Q: What does DFT (PBEsol) give for a triangular 15-atom Cu island on the (111) surface of Cu (Fm-3m) (unreconstructed, one layer high on the crystal's own sites, 6×6 cell, bounded by B steps (triangular microfacets))?
A: The energy released on atomic relaxation is 0.35 eV, the average bond length in the island is 2.473 Å and the average height above the clean terrace is 1.96 Å.